* Ba5Al12 (space group Immm, no. 71): DFT (r2SCAN) average volume per atom 29.1 Å^3/atom